DFT results

| Formula | Symmetry | Method | Remark | ΔH_mix relative to InSe (C2/m) and AlSe (C2/m) [meV per atom] |
|---|---|---|---|---|
| Al3InSe4 | P1 | rVV10 | doubtful: the cell and its end members may not have kept one structure | 1.901 |